Calculated properties

At the r2SCAN+rVV10 level, the (111) surface of monoclinic (P21/c) Hf0.5Zr0.5O2 (with water at a chemical potential of -1.0 eV from a free molecule's energy at 0 K, lowest termination found) (remark: not checked against measurements) shows a water coverage of 6.1 H2O per nm².

At the r2SCAN+rVV10 level, the (001) surface of antipolar orthorhombic (Pbca) ZrO2 (long axis a, with water at a chemical potential of -1.5 eV from a free molecule's energy at 0 K, lowest termination found) (remark: not checked against measurements) shows a water coverage of 3.8 H2O per nm².